cubic lithium (Im-3m), (110) face, 7.3 Å slab by DFT-PBE -> surface formation energy 0.50 J/m2
tetragonal CNTi4 (I-4m2), (100) face, 6.2 Å slab by DFT-PBE (remark: doubtful: it includes the strain energy of another functional's geometry) -> surface formation energy 1.96 J/m2